First-principles data

- threefold-coordinated Si atom with one dangling bond and three C neighbours, near the interface between SiO2 and the polar (0001) and (000-1) faces of 4H-SiC (model no. 2), depth 0.8 Å in the 4H-SiC, SiO2 on Si-face (0001), interface 1: HISS (remark: one site in one model; shallow levels aren't counted) lowest-formation-energy charge state with the Fermi level at the valence band edge of 4H-SiC 1 e, q at EF = E_CBM (4H-SiC) -1 e